Simulation summary

At the PBEsol on HSE06 geometries level, Ti on Si's site next to interstitial C in 4H-SiC (space group P63mc) (4H polytype, charge -1, spin 1/2, on the quasi-cubic site of Si, about Cs symmetry, nucleus: Ti with 5 C at 1.91 to 2.09 Å, part of the defect, 1.91 Å from the atom with the most spin) (remark: transition-metal guests' couplings missed their lab check; the orbital term is left out, and may be large) shows a ⁴⁷Ti anisotropic hyperfine coupling b (A∥ = a + 2b) of 2.66 MHz.

At the HSE06 level, C on O's site next to Ti on Ga's site in beta-Ga2O3 (space group C2/m) (charge 0, spin 1/2, on the Ga site with 6 O at a mean 2.00 Å and the O site with 3 Ga at a mean 1.87 Å, about Cs symmetry, nucleus: Ti with 1 C at 1.91 Å and 5 O at 1.92 to 2.15 Å, part of the defect, 1.91 Å from the atom with the most spin) (remark: transition-metal guests' couplings missed their lab check; this charge is never the stable one; the orbital term is left out, and may be large) shows a ⁴⁷Ti anisotropic hyperfine coupling b (A∥ = a + 2b) of 2.69 MHz.

At the HSE06 level, a complex of an aluminum substitutional on zirconium and a titanium substitutional on hafnium in ordered Hf0.5Zr0.5O2 (space group Pc, monoclinic) (polar orthorhombic phase, Hf and Zr in alternate (001) planes, charge -2, spin 1/2, about C1 symmetry, nucleus: Ti with 6 O at 2.02 to 2.20 Å, part of the defect and with the most spin) (remark: transition-metal guests' couplings missed their lab check; the orbital term is left out, and may be large) shows a ⁴⁷Ti anisotropic hyperfine coupling b (A∥ = a + 2b) of 17.6 MHz.

At the DD-PBE0 on HSE06 geometries level, a complex of a boron substitutional on magnesium and a titanium substitutional on magnesium in MgO (charge -1, spin 1, about Cs symmetry, nucleus: Ti with 6 O at 2.08 to 2.28 Å and 1 B at 2.17 Å, part of the defect and with the most spin) (remark: transition-metal guests' couplings missed their lab check; the orbital term is left out, and may be large) shows a ⁴⁷Ti anisotropic hyperfine coupling b (A∥ = a + 2b) of -5.82 MHz.